DFT results

Calculations on Co2Nb2O7 (C2/c) with PBE+U yield a lattice constant a of 8.030 Å, a lattice constant b of 8.378 Å, a lattice constant c of 10.72 Å and a β of the conventional cell of 110.1 °. Calculations on monoclinic SnGe3Si2N8 (Pm) with DFT (PBEsol) yield a lattice constant a of 7.970 Å, a lattice constant b of 3.072 Å, a lattice constant c of 8.074 Å, a density of 4.868 g/cm³, a mean distance to the nearest neighbour of 1.799 Å and a β of the conventional cell of 119.4 °.